DFT results

[SCAN0] P4N3Cl11 (space group R3), S incorporated on the N sublattice, 1 in 6 (remark: doubtful): computed widest gap near the Fermi level = 2.852 eV
[HSE06 hybrid DFT] tilasite (CaMgAsO4F), P incorporated on the O sublattice (3-fold site), 6.25% P: computed widest gap near the Fermi level = 2.086 eV, computed gap between filled and empty levels = 2.001 eV, net spin moment of the cell = 1 μB, largest spin moment on one atom = 0.409 μB
[B1WC] nickel oxalate (space group P21/c), Cu incorporated on the Ni sublattice, 1 in 4 (remark: not the ground state): computed widest gap near the Fermi level = 2.189 eV, computed gap between filled and empty levels = 2.189 eV, net spin moment of the cell = 7 μB, largest spin moment on one atom = 1.719 μB
[GFN1-xTB (tight binding)] Si7C2Ge5 (space group C2): computed widest gap near the Fermi level = 0.495 eV, computed gap between filled and empty levels = 0.495 eV